Simulation summary

tetragonal Si2W(001) surface (No. 139), 7.8 Å thick film; r2SCAN+SOC; theoretical bandgap energy: 0.0 eV [lab value: Si2W (hexagonal, P6222): band gap 0.4 eV (film, from temperature dependence of resistivity, resistivity versus temperature)]
GaInN4Y2(11-20) surface (No. 166), 6.7 Å thick film; HSEsol; theoretical bandgap energy: 1.6 eV
ReRu(10-10) surface (No. 164), 7.1 Å thick film; DFT (LDA); theoretical bandgap energy: 0.0 eV
In5P3Sb2(100) surface (No. 44), 4.3 Å thick film; PBEsol+D3(BJ); theoretical bandgap energy: 1.6 eV